Computed values

Ca2PbSiN4 [I-42m] by DFT (r2SCAN) → shear elastic modulus 22 GPa, Young's modulus 62 GPa
NaSrAs3O9 [P-1] by r2SCAN+rVV10 → shear elastic modulus 24 GPa, Young's modulus 62 GPa
BiScO3 [R3c] by DFT (r2SCAN) → shear elastic modulus 42 GPa, Young's modulus 109 GPa
AlIn₂AsSe₃ [Cm, monoclinic] by r2SCAN+rVV10 → shear elastic modulus 19 GPa, Young's modulus 47 GPa
In₂BaTe₂S₂ [Cccm, orthorhombic] by r2SCAN+rVV10 → shear elastic modulus 16 GPa, Young's modulus 40 GPa
ZnPtY₂ [P2₁/m, monoclinic] by DFT (r2SCAN) → shear elastic modulus 24 GPa, Young's modulus 65 GPa
VCu₃O₆ [Cmc2₁, orthorhombic] by r2SCAN+U → shear elastic modulus 32 GPa, Young's modulus 82 GPa
NpY₂S₃ [I4/mmm, tetragonal] by DFT (r2SCAN) → shear elastic modulus 50.8 GPa, Young's modulus 129 GPa
Ti₆ON₂ [P3̄1m, trigonal] by DFT (r2SCAN) → shear elastic modulus 104 GPa, Young's modulus 265 GPa
ordered GaSe₀.₅S₀.₅ [P3̄m1, trigonal] by r2SCAN+rVV10 → shear elastic modulus 21 GPa, Young's modulus 53 GPa
Ga₈Co₃Y₃ [Immm, orthorhombic] by DFT (r2SCAN) → shear elastic modulus 65 GPa, Young's modulus 161 GPa
Na₂LiMgCO₇P [P2₁/m, monoclinic] by r2SCAN+U → shear elastic modulus 28.4 GPa, Young's modulus 74.7 GPa